With r2SCAN meta-GGA, we obtain for La6MgCo2 in C2/m a R at λ = 450 nm of 58 %, a R at λ = 550 nm of 61 %, a R at λ = 633 nm of 60 % and a R at λ = 650 nm of 59 %.